DFT results

With DFT-r2SCAN, we obtain for orthorhombic Sr3IrZn3 (Imm2) a mass density of 5.60 g cm⁻³, an E_compound − E_competing phases of 18 meV atom⁻¹, a cohesive energy of 2.70 eV/atom and an electronic DOS g(E_F) of 0.53 per eV per atom.